When Ca2HfTiO6 in P21/c is calculated with r2SCAN, the quadrupole coupling size (Hf) is 312 MHz, the highest NQR line (Hf) is 60.5 MHz, the field gradient Vzz (Ti) is 0.65 ×10²¹ V/m², the field gradient's asymmetry (Ti) is 0.99, the quadrupole coupling size (Ti) is 3.91 MHz and the highest NQR line (Ti) is 0.748 MHz.